CsLiCdO₂ [C2/m, no. 12] / vdW-DF-C09 / directional harmonic mean hole mass ⟨1/mh*⟩⁻¹ 2.063 mₑ
Nb₂Ge [I4/mcm, no. 140] / r²SCAN+SOC / density of states within about 0.4 eV of the Fermi energy 0.664 states/eV per atom
TiWN₂ [P3m1, no. 156], V_Ti⁰ (site 2 of 2), 32-atom supercell, elemental reference states / DFT (PBEsol) / ΔEf 3.35 eV
WSnS₄ [C2/m, no. 12], two-dimensional crystal, 2 ML / rev-vdW-DF2 (remark: doubtful) / energy of cleavage 0.34 J/m2
YCuZn [P-62m], (10-10) surface, 12.2 Å film / r2SCAN meta-GGA / E_surf 1.59 J/m2
Ti₄Co₇Ge₆ [Im3̄m, no. 229], Si_Ge, site fraction 1/12 / r2SCAN meta-GGA / density of states within about 0.4 eV of the Fermi energy 0.728 states/eV per atom
(110) NiAlGe surface [F4̄3m, no. 216], film 3.9 angstroms in thickness / HSEsol / density of states within about 0.2 eV of the Fermi energy 0.307 states/eV per atom
yttrium disilicide (YSi₂), (101̄1)-oriented slab, approx. thickness 8 Å, Sn instead of the outermost Si / HSE06 hybrid DFT / workfunction 4.02 eV
Cd₄Zn₃SeTe₆ [R3m, no. 160], Te_Cd⁰ (site 1 of 4), 42-atom supercell, elemental reference states / DFT-LDA (remark: doubtful: it includes the strain energy of another functional's geometry) / ΔEf 2.20 eV
(110) ZrTiCoPd surface [P4mm, no. 99], film 6.3 angstroms in thickness / HISS / workfunction 3.73 eV
(010) Y₂Rh₂Zn surface [Immm, no. 71], film 8.7 angstroms in thickness / r2SCAN meta-GGA / workfunction 3.44 eV
(100) Ti₄CoCu₃ surface [I4mm, no. 107], film 4.3 angstroms in thickness / DFT-LDA / calculated Eg 0.00 eV
Ba₂CaCr₂O₆ [I4/mmm, no. 139], V_Cr⁰, 44-atom supercell, elemental reference states / r²SCAN+rVV10 (remark: doubtful: it includes the strain energy of another functional's geometry) / ΔEf 3.27 eV
CaLaCuTe₃ [P2₁/m, no. 11] / HSE06 hybrid DFT / cell volume per atom 32.0 Å³ per atom
Al₃PAs₂ [P6₃mc, no. 186], Ge_As (site 1 of 2), site fraction 1/16 / r²SCAN0 / calculated max. energy gap near EF 1.921 eV / calculated energy of the lowest unoccupied state relative to the highest occupied state 0.000 eV
cesium tetrachloroaluminate (CsAlCl₄) [Pnma, no. 62], V_Al⁰, 24-atom supercell / HSE06 hybrid DFT (remark: doubtful: the cell, or its vacuum, may be too small for this result) / mean outward relaxation of the nearest neighbours around the defect -0.269 angstrom